| Formula | System | Theory | Remark | Result |
|---|---|---|---|---|
| m-ZrO2 | substitutional copper on the zirconium site, charge -2, spin 1/2, about C1 symmetry, nucleus: O with 1 Cu at 1.94 Å and 2 Zr at 2.01 to 2.11 Å, 1.94 Å from the atom with the most spin | r²SCAN on HSE06 geometries | in a test radical the isotropic part was over 25% off the all-electron value | isotropic part of the ¹⁷O hyperfine tensor -48.4 MHz; ¹⁷O axial hyperfine parameter b with A∥ = a + 2b -14.1 MHz |
| an isolated pair of neutral Fe and Bi atoms | lowest electronic state found, head-on collision, by centre-of-mass energy | scalar-relativistic ωB97M-V | not checked against measurements | distance of closest approach r0 at E = 1000 eV 0.665 Å; distance of closest approach r0 at E = 3000 eV 0.4845 Å |
| V_O near the a-HfO2/a-In3GaZn2O8 interface | a-HfO2 side, 0.4 Å from interface 1, local coordination 2 Hf + 1 In + 1 Zn | HSE06 | one site in one model; includes a wider rearrangement of the stack; not converged with the cell's size; a lower structure may be missing; this method missed its lab check; includes rebonding | ΔQ (+2/0) 28.7 amu^½ Å |
| exchange reaction MoOF4(g) + Al(CH3)2Cl(g) → MoOClF3(g) + Al(CH3)2F(g) | - | ωB97X-D3(BJ) | - | entropy change of the reaction at 298 K and 1 bar 13.8 J/(mol K); zero-point energy correction to the reaction enthalpy -0.5 kJ mol⁻¹ |